At the DLPNO-CCSD(T)/CBS//B3LYP-D4 plus ωB97M-V/SMD solvation level, the attack of aqueous HF on SiH(SiH3)2–H (molecular model of Si) with Si–H bond rupture (4 extra explicit H2O, [etchant] = 1 M, associative pathway) (remark: this method missed its lab check; the change with temperature is unreliable) shows a decadic logarithm of the Eyring–Polanyi rate per bond in s⁻¹ at 80 °C with etchant at 1 mol dm⁻³ of -3.6.
According to HSE06 hybrid DFT, the Sc_Zr–C_O complex in monoclinic ZrO2 in P2_1/c (charge +1, spin 1, on the O site with 3 Zr at a mean 2.09 Å, about C1 symmetry, nucleus: O with 1 Sc at 2.19 Å and 3 Zr at 2.19 to 2.24 Å, 2.68 Å from the atom with the most spin) has a ¹⁷O HFC principal value Aii (lowest in magnitude) of -5.23 MHz, a principal component of A(¹⁷O) with the second-largest magnitude of -6.08 MHz, a ¹⁷O principal hyperfine coupling constant (largest in magnitude) of -13.0 MHz and a core-polarisation term of the isotropic ¹⁷O HFCC of 1.97 MHz.
According to HSE06 hybrid DFT, aluminum vacancy near the Al2O3/Al0.25Ga0.75N(0001) interface (in Al0.25Ga0.75N, 6.0 Å from interface 1 (Al0.25Ga0.75N (0001), Ga face, against Al2O3), 4 N neighbours) (remark: one site in one model; a metastable level; a broken-symmetry spin state; this method missed its lab check) has a trap energy ET − EV for the +1/0 transition, with respect to the Al0.25Ga0.75N valence band of 0.91 eV, a depth of the (+1/0) level below the Al0.25Ga0.75N conduction band minimum of 2.81 eV, a (+1/0) charge transition level above the VBM of amorphous Al2O3 of 1.11 eV and an EC − Et (+1/0, a-Al2O3) of 4.33 eV.
At the r2SCAN+rVV10 level, the reaction O-H* + SiCl4 → O-SiCl3* + HCl (first ligand exchange) on hydroxylated wurtzite ZnO(0001), with 5.6 bridging OH per nm² (1.08 nm² cell) (remark: not checked against measurements; other bonds change too; the polar slab has an unscreened field) shows an overall reaction energy ΔE (isolated reactants → isolated products) of -1.11 eV.
According to r2SCAN+rVV10 on rev-vdW-DF2 geometries, an ordered monolayer of the sulfonic acid C12H26O3S (R-SO3H → RSO3* + ½ H2, R = dodecyl) on bare Ir(111) (remark: not checked against measurements; a thicker slab probably binds a little more strongly; a small difference, which magnifies errors) has a differential reaction energy per molecule from 3.93 to 4.49 molecules/nm² (negative = favorable) of -2.2 eV and a differential reaction energy per molecule from 4.49 to 5.24 molecules/nm² (negative = favorable) of -1.2 eV.
According to LAK ΔSCF on r2SCAN geometries, amorphous indium zinc oxide with an atomic In:Zn ratio of 2:1 (sample 7, generated by quenching, no defect introduced) (remark: such values missed their lab check; a learned potential made the glass) has a Δ[EB(O 1s) − EB(In 3d)] (mean binding energies, relative to crystalline In2O3) of -0.12 eV and a Δ[EB(O 1s) − EB(Zn 2p)] (mean binding energies, relative to crystalline ZnO) of -0.49 eV.
According to HSE06 at r2SCAN's lattice, the Sc_Si–F_C complex in 4H-SiC in P6_3mc (4H polytype, charge +1, Cs symmetry, atom: the defect's F, with 2 Si and 1 Sc as neighbours) has a largest wavenumber from the one-atom partial Hessian (rest of the lattice frozen) of 405 cm^-1.
According to r2SCAN meta-GGA, the N_i–As_N complex in GaN (M_tot = 0 μ_B at q = +1, M_tot = 1 μ_B at q = 0, metastable state at q = +1) (remark: the pair isn't bound at some charges; such values missed their lab check) has a reorganization energy in charge state +1, from the optimized geometry of charge state 0 of 0.41 eV, a S (q = +1, from the q = 0 geometry) of 8.1, an effective phonon frequency ħΩ for charge state +1 in the +1/0 configuration coordinate diagram of 40 meV, a reorganization energy in charge state 0, from the optimized geometry of charge state +1 of 0.43 eV, a S (q = 0, from the q = +1 geometry) of 8.4 and an effective phonon frequency ħΩ for charge state 0 in the +1/0 configuration coordinate diagram of 43 meV.
According to HSE06 hybrid DFT, interstitial Ta in alpha-Al2O3 in R-3c (charge +1, spin 1, about S6 symmetry, nucleus: O with 4 Al at 1.84 to 1.98 Å, 4.29 Å from the atom with the most spin, mean of 6 alike) has an isotropic hyperfine interaction with the oxygen-17 nucleus of -0.78 MHz, an electron–nuclear dipolar coupling constant T for ¹⁷O (A∥ = A_iso + 2T) of -0.22 MHz, a Voronoi spin population of the atom of 0.002 electrons and a p-orbital spin population in the atom's PAW sphere of 0.001 electrons.
At the r2SCAN meta-GGA level, substitutional Sb on a Si site at the C54 TiSi2(001)/Ta-terminated WC-type TaN(0001) coincidence interface (1 solute per 1.38 nm², 7:19 surface-cell coincidence, twist 4.2°, TaN strain -1.2% and -1.8%, axes set so that a < b < c) (remark: not checked against measurements; an idealized interface, with no sites tried inside the TaN; the host has moments that may be an artifact) shows a min E_seg vs. substitutional solute in bulk TiSi2 (E_seg < 0: segregation favored) of -0.38 eV.
According to r2SCAN+rVV10, originally bare NbN(100) in which 7.7 N per nm² were replaced by 3 F apiece (cell area 0.78 nm²) (remark: a rebuilt layer, which a real surface needn't reach; r2SCAN+rVV10's magnetism here may be an artefact; the slab may be too thin) has a mean Bader charge of lifted surface Nb bonded to 2 F from the added atoms, before modification of 1.60 e, a ⟨q_Bader⟩ after modification, lifted surface Nb bonded to 2 added F of 1.54 e, a mean interatomic distance r(Nb–N) in the unmodified structure for back bonds that remain intact when surface Nb binds 2 added F and is lifted of 2.248 Å and an average length of the remaining back bonds to N on the modified surface, for lifted surface Nb binding 2 added F of 2.175 Å.
According to r2SCAN on HSE06 geometries, the N_O–N_O complex in rutile GeO2 (charge +1, spin 1/2, about C1 symmetry, nucleus: Ge with 5 O at 1.87 to 1.89 Å and 1 N at 2.08 Å, 3.11 Å from the atom with the most spin) (remark: this charge is never the stable one; the isotropic part lacks core polarization) has a ⁷³Ge Fermi contact hyperfine interaction of -25.8 MHz and a ⁷³Ge axial hyperfine parameter b (defined by A∥ = a + 2b) of -1.85 MHz.
At the r2SCAN+rVV10 level, a surface Ru atom (bonded to 9 Ru, and to S of the adsorbate; 0.1 Å above the adsorbate-free surface's top heavy atom) beside intact adsorbed COS on adsorbate-free Ru(0001) (surface coverage 0.99 nm⁻²) (remark: at best metastable, as a reacted form is lower) shows a smallest bond length d(Ru–Ru) of 2.62 Å, a max. Ru-Ru bond distance of 2.73 Å and a r(Ru_surf–S_ads) of 2.41 Å.
At the r2SCAN meta-GGA level, an In atom (bonded to 5 O; to 6 O without the defect; 2.61 Å from the defect) at an O vacancy (charge +2; the missing O was bonded to 3 In and 1 Zn; nearest metals Zn at 2.0 Å, In at 2.2 Å, In at 2.6 Å, Zn at 2.8 Å and In at 3.2 Å) in non-crystalline In–Ga–Zn oxide with [In]:[Ga]:[Zn] = 2:1:2 (remark: such values missed their lab check, which had only other elements; a learned potential made the glass) shows a ¹¹⁵In NQCC (C_Q) of -251 MHz and an electric-field-gradient (EFG) asymmetry η of 0.89.
At the r2SCAN+rVV10 level, a C atom (bonded to 3 H and N; one of 4 alike) of intact adsorbed Mo(NtBu)2(NMe2)2 on am-SiO2 with a surface F concentration of 4.1 at./nm² (surface coverage 0.69 nm⁻²) (remark: one small patch, and a learned potential made the glass; the surface is metastable, as it has a lower form) shows a minimum bond distance r_min(C–H) of 1.09 Å, a largest bond length d(C–H) of 1.10 Å, a C–N bond length of 1.45 Å and a z − z(top heavy atom of the adsorbate-free surface) of 0.6 Å.
At the r2SCAN+rVV10 level, the reaction HCl(g) → Cl* + H* (dissociative adsorption; Cl goes to the Al rest atom and H to the Al adatom) at an adatom and the nearest rest atom (bare Al and bare Al) on clean AlN(0001)-2×2 with Al adatoms (1.00 nm² cell) shows a ΔZPE of reaction (separated reactants → product) of 0.07 eV.